Computed values

Task: estimate the PBEsol result for HfSn2N4 (Pm).
Answer: calculated direct gap E_g,dir 0.753 eV